According to HSE06, a nearest-neighbor Be_{Al}–Ge_{Al} pair in AlN (charge -1, spin 1/2, about Cs symmetry, nucleus: Al with 4 N at 1.89 to 1.91 Å, 2.94 Å from the atom with the most spin, mean of 2 alike, the higher in isotropic coupling's size of 2 such) (remark: this charge is never the stable one) has a quadrupole coupling constant C_Q(²⁷Al) of -2.04 MHz, an EFG asymmetry (V_xx − V_yy)/V_zz of 0.45, a Voronoi spin population of the atom of 0.034 electrons, a net s-electron spin within the atom's projector augmented-wave sphere of -0.001 electrons, a net p-electron spin within the atom's projector augmented-wave sphere of 0.001 electrons and an atomic d spin population ρ_d (PAW sphere) of 0.003 electrons.